Formula	Symmetry	Functional	Total magnetic moment per atom [Bohr magnetons per atom]
P3O5F3	P1	r2SCAN+D4	0.00